Calculated properties

r2SCAN gives an O atom (bonded to 2 Ga and 1 Zn; 3.03 Å from the defect) at an O vacancy holding one H (charge +1; as H on metal; the missing O was bonded to 1 In, 1 Ga and 1 Zn; nearest metals Zn at 2.0 Å, Ga at 2.0 Å, In at 2.9 Å, Ga at 3.1 Å and Ga at 3.2 Å) in amorphous In-Ga-Zn oxide (In:Ga:Zn = 1:2:1) (remark: such values missed their lab check; a learned potential made the glass) a ¹⁷O C_Q of 4.80 MHz and a η (EFG) of 0.45.
LAK on r²SCAN geometries predicts that an O atom (bonded to 4 Zn; 3.69 Å from the defect) at an O vacancy with one H 2.6 Å away (charge -1; as H on metal; the missing O was bonded to 1 Ga and 2 Zn; the metals nearest to the vacant site are Zn at 1.4 Å, Zn at 1.5 Å, Zn at 1.8 Å, Ga at 2.5 Å and Zn at 2.9 Å) in amorphous Ga-Zn oxide (Ga:Zn = 1:5) (remark: such values missed their lab check; a learned potential made the glass; it may ionize in a larger cell; metals trap two of the electrons, and in HSE06 such forms are almost never as stable as charge +1) has a ¹⁷O C_Q of 2.14 MHz.
LAK on r²SCAN geometries gives an O atom (bonded to 2 In and 1 Zn; 3.19 Å from the defect) at an O vacancy with one H 2.5 Å away (charge -1; as H on metal; the missing O was bonded to 1 In and 3 Zn; the metals nearest to the vacant site are In at 1.6 Å, Zn at 1.8 Å, Zn at 1.8 Å, Zn at 2.1 Å and In at 3.4 Å) in a-In-Zn-O (cation ratio In:Zn = 1:2) (remark: such values missed their lab check; a learned potential made the glass; it may ionize in a larger cell; metals trap two of the electrons, and in HSE06 such forms are almost never as stable as charge +1) a ¹⁷O C_Q of 2.34 MHz.
HSE06 on r²SCAN geometries predicts that an O atom (bonded to 2 In and 1 Ga; 2.99 Å from the defect) at an O vacancy (charge +2; the missing O was bonded to 1 In and 2 Ga; nearest metals Ga at 2.0 Å, In at 2.1 Å, In at 2.8 Å, Ga at 3.0 Å and Ga at 3.1 Å) in amorphous InGaZnO4 quenched at 270 K/ps (remark: such values missed their lab check; a learned potential made the glass) has a ¹⁷O C_Q of 5.12 MHz.
HSE06 on r²SCAN geometries gives an O atom (bonded to 3 In and 1 Zn; 3.40 Å from the defect) at an O vacancy (charge +2; the missing O was bonded to 2 In and 1 Ga; nearest metals Ga at 2.1 Å, In at 2.2 Å, In at 2.3 Å, In at 3.2 Å and Zn at 3.3 Å) in amorphous mixed oxide of indium, gallium and zinc in the atomic proportions 3:1:1 (remark: such values missed their lab check; a learned potential made the glass; includes a lasting rearrangement of the glass) a ¹⁷O C_Q of -3.34 MHz.
HSE06 on r²SCAN geometries gives an O atom (bonded to 3 Ga; 3.81 Å from the defect) at interstitial H (charge -1; as H on metal; nearest metals Ga at 1.5 Å, Ga at 2.5 Å, Ga at 2.8 Å, Ga at 3.0 Å and Ga at 3.2 Å) in Ga2O3 in the amorphous state (remark: such values missed their lab check; a learned potential made the glass; usually not the lowest form at this charge; includes a lasting rearrangement of the glass) a ¹⁷O C_Q of 4.83 MHz.
LAK on r²SCAN geometries gives an O atom (neighbours Zn at 1.97 Å (which has 3 O), Zn at 2.13 Å (5 O), Zn at 2.13 Å (4 O), In at 2.17 Å (6 O), Zn at 2.50 Å (5 O); 2.51 Å from the defect) at an O vacancy with one H 2.3 Å away (charge -1; as H on metal; the missing O was bonded to 1 In and 3 Zn; the metals nearest to the vacant site are In at 1.5 Å, Zn at 1.7 Å, Zn at 1.9 Å, Zn at 2.4 Å and Zn at 3.4 Å) in a-In-Zn-O (cation ratio In:Zn = 1:1) (remark: such values missed their lab check; a learned potential made the glass; it may ionize in a larger cell; metals trap two of the electrons, and in HSE06 such forms are almost never as stable as charge +1) a ¹⁷O C_Q of -2.52 MHz and a η (EFG) of 0.75.
r2SCAN predicts that an O atom (bonded to 1 Ga and 3 Zn; 3.08 Å from the defect) at interstitial H (charge -1; as a hydroxyl; nearest metals Ga at 2.5 Å, Ga at 2.5 Å, Ga at 2.5 Å, Zn at 2.6 Å and Ga at 3.2 Å) in a-Ga-Zn-O (cation ratio Ga:Zn = 5:1) (remark: such values missed their lab check; a learned potential made the glass; metals trap two of the electrons) has a ¹⁷O C_Q of -2.45 MHz and a η (EFG) of 0.80.